{"compound": "Ba6Te2Se3S", "space_group": "C2/m", "system": "600 K", "method": "r2SCAN+rVV10", "lattice thermal conductivity (a) [W/(m K)]": 1.4, "lattice thermal conductivity (b) [W/(m K)]": 1.6, "lattice thermal conductivity (c) [W/(m K)]": 1.4}
{"compound": "SrCaSn2O6", "space_group": "Pmc21", "system": "300 K", "method": "r2SCAN meta-GGA", "lattice thermal conductivity (a) [W/(m K)]": 4.9, "lattice thermal conductivity (b) [W/(m K)]": 4.9, "lattice thermal conductivity (c) [W/(m K)]": 5.0}
{"compound": "K2PbO3", "space_group": "P63/mcm", "system": "at 300 K", "method": "r2SCAN meta-GGA", "lattice thermal conductivity [W/(m K)]": 3.6, "isotopically pure lattice thermal conductivity [W/(m K)]": 3.6, "lattice thermal conductivity in 100 nm grains [W/(m K)]": 2.6, "lattice thermal diffusivity [mm²/s]": 1.6, "isochoric heat capacity [MJ/(m³ K)]": 2.24, "heat capacity weighted anharmonic linewidth percent of frequency": 2.6}
{"compound": "full-Heusler Fe2TaAl", "space_group": "Fm-3m", "system": "at 600 K", "method": "r2SCAN meta-GGA", "lattice thermal conductivity [W/(m K)]": 16, "isotopically pure lattice thermal conductivity [W/(m K)]": 16, "lattice thermal conductivity in 100 nm grains [W/(m K)]": 8.9, "lattice thermal diffusivity [mm²/s]": 5.1, "isochoric heat capacity [MJ/(m³ K)]": 3.17, "heat capacity weighted anharmonic linewidth percent of frequency": 0.69}
{"compound": "FeAsP", "space_group": "Pmn21", "system": "300 K", "method": "r2SCAN meta-GGA", "lattice thermal conductivity [W/(m K)]": 37, "isotopically pure lattice thermal conductivity [W/(m K)]": 38, "lattice thermal conductivity in 100 nm grains [W/(m K)]": 22, "lattice thermal diffusivity [mm²/s]": 15, "isochoric heat capacity [MJ/(m³ K)]": 2.57, "heat capacity weighted anharmonic linewidth percent of frequency": 0.27}
{"compound": "ZnMnTe2", "space_group": "P-4m2", "system": "at 300 K", "method": "r2SCAN+rVV10", "lattice thermal conductivity (a) [W/(m K)]": 10, "lattice thermal conductivity (b) [W/(m K)]": 10, "lattice thermal conductivity (c) [W/(m K)]": 9.4}
{"compound": "zincblende BeS", "space_group": "F-43m", "system": "600 K", "method": "r2SCAN meta-GGA", "lattice thermal conductivity [W/(m K)]": 62, "isotopically pure lattice thermal conductivity [W/(m K)]": 64, "lattice thermal conductivity in 100 nm grains [W/(m K)]": 34, "lattice thermal diffusivity [mm²/s]": 24, "isochoric heat capacity [MJ/(m³ K)]": 2.63, "heat capacity weighted anharmonic linewidth percent of frequency": 0.89}
{"compound": "TiMnCoGe", "space_group": "F-43m", "system": "300 K", "method": "r2SCAN meta-GGA", "lattice thermal conductivity [W/(m K)]": 33, "isotopically pure lattice thermal conductivity [W/(m K)]": 38, "lattice thermal conductivity in 100 nm grains [W/(m K)]": 23, "lattice thermal diffusivity [mm²/s]": 11, "isochoric heat capacity [MJ/(m³ K)]": 3.08, "heat capacity weighted anharmonic linewidth percent of frequency": 0.22}